Simulation summary

Task: estimate the DFT-r2SCAN result for carbon-site oxygen complexed with carbon-site boron in 4H-SiC (4H polytype, charge -1, on the C site with 4 Si at 1.89 Å, atom: O with 2 Si at 1.67 Å, part of the defect).
Answer: Bader charge of O (ground state) -1.67 e